First-principles data

- h-BN (P6₃/mmc, #194), magnesium–nitrogen complex (Mg_B–N_B), at the measured lattice, charge +2, C1 symmetry: DFT-r2SCAN smallest bond length r(N–N) in the defect center 1.276 Å, total spin magnetic moment 1 Bohr magnetons